{"compound": "an O vacancy with added H near the interface of amorphous ZrO2 on amorphous Al2O3", "system": "1.9 Å into the amorphous Al2O3 from interface 1", "method": "HSE", "remark": "one site in one model; includes a wider rearrangement of the stack; not checked against measurements", "binding energy (positive if bound) relative to a free H atom (charge +1 before and after) [eV]": 4.11, "binding energy (positive if bound) relative to a free H atom (Fermi level at the CBM of amorphous ZrO2) [eV]": 2.02}
{"compound": "V_In with added H near the a-HfO₂/a-In₂O₃ interface", "system": "3.0 Å into the amorphous In2O3 from interface 1", "method": "HISS", "remark": "one site in one model; includes a wider rearrangement of the stack; its depth differs with its charge; not checked against measurements", "binding energy (positive if bound) relative to a free H atom (charge +1 before and after) [eV]": 4.05}
{"compound": "iron on the gallium site with added hydrogen near the interface of a-SiO₂ on a-InGaZnO₄", "system": "2.6 Å into the amorphous InGaZnO4 from interface 1", "method": "HISS", "remark": "one site in one model; includes a wider rearrangement of the stack; not checked against measurements", "binding energy (positive if bound) relative to a free H atom (charge +2 before and after) [eV]": 5.63, "binding energy (positive if bound) relative to a free H atom (Fermi level at the VBM of amorphous InGaZnO4) [eV]": 6.27}
{"compound": "V_O with added H near the a-Al₂O₃/a-SiO₂ interface", "system": "2.1 Å into the amorphous Al2O3 from interface 1", "method": "HSE", "remark": "one site in one model; not checked against measurements", "binding energy (positive if bound) relative to a free H atom (charge +1 before and after) [eV]": 3.77, "binding energy (positive if bound) relative to a free H atom (charge 0 before and after) [eV]": 2.17}
{"compound": "near-interfacial V_O (H added) in Al₂O₃/Ge(001)", "system": "0.4 Å into the amorphous Al2O3 from interface 1, the upper (001) face of Ge against Al2O3", "method": "HSE", "remark": "one site in one model; includes a wider rearrangement of the stack; its rebonding leaves an atom further out short of a bond; not checked against measurements", "binding energy (positive if bound) relative to a free H atom (charge 0 before and after) [eV]": 2.33, "binding energy (positive if bound) relative to a free H atom (Fermi level at the CBM of Ge) [eV]": 2.91}
{"compound": "Fe on Ga's site with added H near the interface of Si3N4 on the polar faces of GaN", "system": "3.2 Å into the GaN from interface 1, the Ga face, (0001), of GaN against Si3N4", "method": "HISS", "remark": "one site in one model; its depth differs with its charge; not checked against measurements", "binding energy (positive if bound) relative to a free H atom (charge 0 before and after) [eV]": 2.83, "binding energy (positive if bound) relative to a free H atom (charge -1 before and after) [eV]": 0.91, "binding energy (positive if bound) relative to a free H atom (Fermi level at mid-gap of GaN) [eV]": 2.83, "binding energy (positive if bound) relative to a free H atom (Fermi level at the CBM of GaN) [eV]": 1.30}
{"compound": "V_N–H pair near the SiO₂/GaN(11̄00) heterointerface", "system": "0.5 Å into the GaN from interface 1", "method": "HSE", "remark": "one site in one model; includes a wider rearrangement of the stack; the carrier is trapped on other atoms nearby; not checked against measurements", "binding energy (positive if bound) relative to a free H atom (charge 0 before and after) [eV]": 2.49}
{"compound": "H-decorated V_O near the interface between amorphous HfO₂ and monolayer WS₂", "system": "1.1 Å into the amorphous HfO2 from interface 1", "method": "HISS", "remark": "one site in one model; the defect moves or rebonds away from this site; a lower structure may be missing; the passivant doesn't stay bonded at the defect; not checked against measurements", "binding energy (positive if bound) relative to a free H atom (charge +2 before and after) [eV]": 0.28}
{"compound": "an O vacancy with added H near the interface of Al2O3 on GaN(0001)", "system": "4.8 Å into the amorphous Al2O3 from interface 1, the Ga face, (0001), of GaN against Al2O3", "method": "HISS", "remark": "one site in one model; not checked against measurements", "binding energy (positive if bound) relative to a free H atom (charge +1 before and after) [eV]": 3.80, "binding energy (positive if bound) relative to a free H atom (charge 0 before and after) [eV]": 1.46}
{"compound": "vacancy on the Si site with added H near the Si₃N₄/Si(001) interface", "system": "3.8 Å into the Si from interface 1", "method": "r²SCAN", "remark": "one site in one model; the defect moves or rebonds away from this site; includes a wider rearrangement of the stack; a broken-symmetry spin state; not checked against measurements", "binding energy (positive if bound) relative to a free H atom (Fermi level at the CBM of Si) [eV]": 2.37}
{"compound": "a Si vacancy with added H near the interface of HfO2/SiO2 on Si(001)", "system": "3.0 Å into the Si from interface 1, the upper (001) face of Si against SiO2", "method": "HSE", "remark": "one site in one model; a nearby site is lower; a lower state of another sort isn't counted; not checked against measurements", "binding energy (positive if bound) relative to a free H atom (charge +1 before and after) [eV]": 3.34, "binding energy (positive if bound) relative to a free H atom (charge 0 before and after) [eV]": 3.27, "binding energy (positive if bound) relative to a free H atom (charge -1 before and after) [eV]": 3.13, "binding energy (positive if bound) relative to a free H atom (Fermi level at the VBM of Si) [eV]": 3.34, "binding energy (positive if bound) relative to a free H atom (Fermi level at mid-gap of Si) [eV]": 3.27}
{"compound": "P on Si's site with added H near the interface of nitrided SiO2 on the polar faces of 4H-SiC", "system": "3.3 Å into the 4H-SiC from interface 1, the Si face, (0001), of 4H-SiC against nitrided SiO2", "method": "HSE", "remark": "one site in one model; the passivant doesn't stay bonded at the defect; its depth differs with its charge; not checked against measurements", "binding energy (positive if bound) relative to a free H atom (Fermi level at the VBM of 4H-SiC) [eV]": 1.52}